With PBEsol, we obtain for the S3Te(111) surface (Im-3m) (film 9.6 angstroms in thickness) an electron affinity χ of 5.24 eV. With r2SCAN, we obtain for a (001)-oriented film of CsI (slab thickness of about 8 Å) an ionisation energy of 5.65 eV.